{"compound": "stannite Cu2MnSnS4", "space_group": "I-42m", "experiment": "density 4.32 g/cm³ (tetragonal, X-ray density)", "method": "PBE", "D_calc [g/cm3]": 4.31, "ΔE vs. competing phases [meV/atom]": 31, "cohesive energy Ec [eV atom⁻¹]": 3.70, "DOS at the Fermi level [per eV per atom]": 0.01}